Simulation summary

[PBE] TiTe2, sheet, on the lattice of MoTe2: electronic DOS in a window of about ±0.4 eV centered on the Fermi energy = 0.570 states/eV per atom
[r²SCAN+D3(BJ)] Mo2SeTe3 [No. 6], under biaxial strain of +2% in the (001) plane, other dimensions fixed: electronic DOS in a window of about ±0.4 eV centered on the Fermi energy = 0.333 states/eV per atom, strain energy = 10.02 meV atom⁻¹, mean in-plane stress σ∥ (positive = tensile) = 3.313 GPa
[PBE+D3(BJ)] CuAgAs2S2 [No. 31], under biaxial strain of -3% in the (010) plane, other dimensions fixed: electronic DOS in a window of about ±0.4 eV centered on the Fermi energy = 0.081 states/eV per atom
[LDA] Mo3NbS8 [P-6m2]: electronic DOS in a window of about ±0.4 eV centered on the Fermi energy = 0.201 states/eV per atom
[r2SCAN] cuprokalininite (copper thiochromite), at 1.5 GPa: electronic DOS in a window of about ±0.4 eV centered on the Fermi energy = 0.344 states/eV per atom, spin polarisation near the Fermi level = 68.66 %, largest local spin magnetic moment μ_spin = 2.936 μ_B
[PBEsol] Cu2CoSiS4 [I-42m], +0.8% biaxial strain in the (001) plane: electronic DOS in a window of about ±0.4 eV centered on the Fermi energy = 0.429 states/eV per atom, largest local spin magnetic moment μ_spin = 1.893 μ_B, strain energy = 0.559 meV atom⁻¹
[r2SCAN] lithium indium telluride (LiInTe2) [No. 166] (remark: doubtful): electronic DOS in a window of about ±0.4 eV centered on the Fermi energy = 0.145 states/eV per atom
[GFN1-xTB (tight binding)] Si7C4Ge3 [No. 160], at 1.5 GPa: electronic DOS in a window of about ±0.4 eV centered on the Fermi energy = 0.259 states/eV per atom
[LDA] WMoP2I2 [Pmc21], -1% uniaxial strain along [001]: electronic DOS in a window of about ±0.4 eV centered on the Fermi energy = 0.586 states/eV per atom
[PBE+D3(BJ)] SnZrHf2Se8 [No. 10], at the lattice parameters of Hf2ZrSnS8: electronic DOS in a window of about ±0.4 eV centered on the Fermi energy = 0.170 states/eV per atom
[BLYP] Mo3NbS7Se [No. 156], +1% isotropic strain within the (0001) plane (remark: doubtful): electronic DOS in a window of about ±0.4 eV centered on the Fermi energy = 0.195 states/eV per atom
[LDA] PdNi5Al6 [C2/m], -0.75% biaxial strain in the (010) plane: electronic DOS in a window of about ±0.4 eV centered on the Fermi energy = 0.403 states/eV per atom
[revTPSS] Co8WTa2Ti [No. 156]: electronic DOS in a window of about ±0.4 eV centered on the Fermi energy = 1.376 states/eV per atom, spin polarisation near the Fermi level = -11.95 %, largest local spin magnetic moment μ_spin = 0.936 μ_B
[r²SCAN+rVV10] Mo3WSeTe7 [No. 6], under biaxial strain of +2.4% in the (001) plane, other dimensions fixed: electronic DOS in a window of about ±0.4 eV centered on the Fermi energy = 0.320 states/eV per atom
[PBEsol] ZnSnS2 [No. 140], at the lattice parameters of SnZnSe2: electronic DOS in a window of about ±0.4 eV centered on the Fermi energy = 0.352 states/eV per atom
[LAK] HfMg14Li [No. 38]: electronic DOS in a window of about ±0.4 eV centered on the Fermi energy = 0.427 states/eV per atom
[PBE] VBiCa3O7 [No. 107]: electronic DOS in a window of about ±0.4 eV centered on the Fermi energy = 0.190 states/eV per atom, spin polarisation near the Fermi level = 62.69 %, largest local spin magnetic moment μ_spin = 0.930 μ_B
[PBE] TlCrS2 [R-3m] (remark: not the ground state; doubtful): electronic DOS in a window of about ±0.4 eV centered on the Fermi energy = 0.583 states/eV per atom
[WC] Ru3CoSi8 [No. 221]: electronic DOS in a window of about ±0.4 eV centered on the Fermi energy = 0.512 states/eV per atom
[PBE] Ta2CuLaO7 [No. 119] (remark: doubtful): electronic DOS in a window of about ±0.4 eV centered on the Fermi energy = 0.144 states/eV per atom
[PBEsol] Al3Ta3C5 [No. 194]: electronic DOS in a window of about ±0.4 eV centered on the Fermi energy = 0.257 states/eV per atom
[PBE+U] Nb3GeO8 [No. 123] (remark: doubtful): electronic DOS in a window of about ±0.4 eV centered on the Fermi energy = 0.383 states/eV per atom
[PBEsol] TaTiO4 [No. 31], +2% isotropic strain within the (100) plane: electronic DOS in a window of about ±0.4 eV centered on the Fermi energy = 0.504 states/eV per atom, largest local spin magnetic moment μ_spin = 0.001 μ_B
[PBE] chromium mononitride (CrN) [No. 139], ε_[110] = -0.8%, uniaxial: electronic DOS in a window of about ±0.4 eV centered on the Fermi energy = 0.513 states/eV per atom, largest local spin magnetic moment μ_spin = 2.330 μ_B, strain energy = 1.046 meV atom⁻¹, σ (uniaxial, tension positive) = -4.362 GPa [experiment: unstrained CrN (orthorhombic, Pnma): ordered moment 2.4 μB (for Cr)]